First-principles data

Crystal	Space group	System	experiment	Functional	Remark	Computed band gap [eV]
InGa3As2Sb2	R3m	-	-	rev-vdW-DF2	-	0.00
ZrP₂S₆	Fdd2, #43	-	-	DFT (PBEsol)	-	2.00
ScYAlN₃	P3m1, #156	with the lattice vectors of ScInAlN₃	-	HSEsol	-	1.10
NaMnH₃	Pm3̄m, #221	-1.5% equibiaxial strain in (111)	-	hybrid DFT (HSE06)	not the ground state	2.45
gamma-Ge3N4	Fd-3m	-	-	PBE+D3	-	1.85
YNbCS	R3m, #160	at 6 gigapascals	-	DFT (r2SCAN)	-	0.00
ScGaN2	P3m1	-	-	hybrid DFT (HSE06)	-	3.46
In₄Ga₄S₃Se₅	P3m1, #156	-	-	RPBE+D3	-	0.69
K₂TaNbO₆	R3m, #160	-	KTa0.5Nb0.5O3 (alloy): band gap 3.6 eV	hybrid DFT (HSE06)	-	3.54
rock-salt TiN	-	-3% strain applied along the [001] axis	unstrained TiN (rock-salt (B1), Fm-3m): band gap 0 eV (a metal, no gap)	DFT (r2SCAN)	-	0.00
ZrHfGeN	R3m, #160	+3% strain applied along the [0001] axis	-	DFT-LDA	-	0.00
CoNi₃Si₈	Pm3̄m, #221	-0.5% equibiaxial strain in (001)	-	DFT (PBE)	-	0.00
InGaP2	Pmn21	-	In0.5Ga0.5P (alloy): band gap 1.99 eV (13 K, direct)	HSE06@PBE	-	1.84
A15 V3Sn	Pm-3n	+1.5% biaxial strain in the (001) plane	unstrained V3Sn (A15, Pm-3n): band gap 0 eV (a metal, no gap)	PBE+D2	-	0.00
TiMoGe2Si2	C2	+2.4% biaxial strain in the (100) plane	-	DFT (PBE)	-	0.00
3R-CuInO₂	-	+0.75% equibiaxial strain in (0001)	-	DFT (r2SCAN)	-	0.67